Formula	Space group	Case	experiment	Method	Remark	Result
Zr3AlN	Cmcm	-	-	r2SCAN	-	elastic shear modulus 98 GPa; modulus of elasticity in tension 240 GPa
hexagonal HfNi$_6$Ti	P6$_3$/mmc	-	-	r2SCAN	-	elastic shear modulus 102 GPa; modulus of elasticity in tension 262 GPa
Hf6C	P-3m1	-	-	r2SCAN	-	crystal density 12.97 g/cc; decomposition energy (negative if stable) 23 meV per atom; N(E$_F$) 0.57 per eV per atom
monoclinic O$_6$WY$_2$	-	-	-	Boltzmann equation in r2SCAN	-	fractional contribution of intermode tunnelling to κ$_{ph}$ at room temperature from the phonon Boltzmann equation in r2SCAN 11.27 %; κ$_L$,max/κ$_L$,min at room temperature (r2SCAN, BTE) 1.39; κ$_{lat}$ along the lowest-conductivity axis (T = 300 K, r²SCAN) 4.10 W/(m K); ⟨Γ/ω⟩ (phonon BTE, r2SCAN, 300 K) 1.93 %; BTE-calculated mean phonon thermal conductivity κ$_{ph}$ at room temperature using the r²SCAN functional 4.73 W/(m K)
Fe5Co6Al	P-3m1	-	-	r2SCAN, for the best-conducting or the mean polarisation	above a zero of ε1 at 1.90 eV that is too damped to count	ħω_p of the lowest plasmon (most conductive polarisation or polarisation average) 16.51 eV
tetragonal AlBCu$_2$Se$_4$	I-4	-	-	HSE06	-	net spin moment 0.00 μB/atom
tetragonal Co$_4$GeTc$_3$	I4/mmm	-	-	r2SCAN	-	atomic volume 12.5 Å3/atom
In5Bi2Te	I4/mcm	-	-	r2SCAN+rVV10	-	ΔE$_f$ -0.05 eV atom⁻¹
cubic B$_3$Co$_{10}$Fe	Fm-3m	-	-	r2SCAN	-	ΔE$_f$ -0.08 eV atom⁻¹
orthorhombic S$_2$TeY$_2$	Immm	-	-	perturbation theory (r2SCAN)	-	high-frequency dielectric constant used as input to AMSET 6.1
rhombohedral RhS$_6$Ti$_3$	R-3	-	-	r2SCAN	-	ΔE$_f$ -1.40 eV atom⁻¹
MgCd2Te3	Imm2	temperature: 300, mass of: Cd, mass: 200.6	-	Boltzmann equation in r2SCAN, with Cd's mass set to 200.6	-	relative coherence contribution to the lattice thermal conductivity at room temperature (BTE, r2SCAN, one element's mass changed) 1.64 %; Γ$_{4ph}$/Γ$_{total}$ of heat-carrying phonons at room temperature (r2SCAN, BTE, mass of one element changed) 18.8 %; phonon MFP at 50% κ$_L$ accumulation at room temperature from the r2SCAN BTE with the atomic mass of one element modified 205.8 nm; BTE-calculated LTC along the a axis at room temperature using r2SCAN with one element assigned a different mass 3.87 W/(m K); phonon thermal conductivity along the b axis at room temperature from r²SCAN Boltzmann transport calculations with the mass of one atomic species modified 3.12 W/(m K); c-axis lattice thermal conductivity at room temperature from the Boltzmann transport equation in r2SCAN with the atomic mass of one element altered 3.55 W/(m K)
Ba3Pt4Bi4	Immm	-	-	r2SCAN+rVV10	-	crystal density 10.63 g/cc; decomposition energy (negative if stable) 37 meV per atom; E$_{coh}$ per atom 4.51 eV atom⁻¹; N(E$_F$) 0.39 per eV per atom
tetragonal AlInNa$_2$Te$_4$	I-4	-	-	HSE06	-	BTE-calculated κ$_{latt}$ in the direction of easiest heat flow at room temperature (DFT-HSE06) 0.97 W/(m K)
orthorhombic AgSr$_3$	Pnma	-	-	r2SCAN	-	degree of current spin polarization (negative when minority-spin dominated) -12 %; smallest unscreened plasma frequency for any polarisation direction 1.77 eV; largest plasma energy ħω_p along any direction 2.20 eV; ρ × λ 38.1 10⁻¹⁶ Ω m²; (ρλ)_min (best transport axis) 32.8 10⁻¹⁶ Ω m²; ρλ along the worst axis 48.4 10⁻¹⁶ Ω m²
orthorhombic BeHf$_3$N (023)	Cmcm	-	-	r2SCAN	-	electron work function 4.14 eV
trigonal Mo$_2$SeTe$_3$	P3m1	-	-	strained cells' levels (r2SCAN, without spin-orbit coupling)	-	electron deformation potential 1.7 eV
monoclinic O$_{11}$Se$_2$V$_2$	C2/c	-	-	r2SCAN+rVV10	-	ΔE$_f$ -1.47 eV atom⁻¹
trigonal GeO$_6$Ti$_2$	P-31m	-	-	B3LYP	without LO-TO splitting	top zone-centre optical mode 746 cm^-1
Cu2ZrSe3	C2/m	-	-	r2SCAN+rVV10	-	atomic volume 20.7 Å3/atom
wurtzite-derived N$_3$PZn$_2$	-	-	-	r2SCAN	-	atomic volume 10.4 Å3/atom
Ag4Te5S	Pmmn	-	-	r2SCAN	-	computed E$_{gap}$ 0.00 eV
zinc-blende AlP	F-43m	-	thermal conductivity 92 W/(m K) (cubic), thermal conductivity 92 W/(m K) (sphalerite, 300 K)	r2SCAN	-	κ$_{ph}$,a (300 K, r2SCAN BTE) 106.58 W/(m K); lattice thermal conductivity along the b axis at room temperature (BTE, r2SCAN) 106.58 W/(m K); κ$_L$ along c at room temperature (r2SCAN-BTE) 106.58 W/(m K); phonon mean free path at which the normalized cumulative κ$_L$ reaches 0.5 (BTE with r2SCAN, T = 300 K) 192.4 nm; direction-averaged phonon thermal conductivity of the isotopically pure crystal at room temperature from the Boltzmann transport equation with r2SCAN 106.58 W/(m K); four-phonon scattering fraction for heat-carrying modes at room temperature from the Boltzmann transport equation with r2SCAN 8.0 %
rhombohedral CaGeSe$_2$	R-3m	-	-	HSE06	-	computed E$_{gap}$ 1.94 eV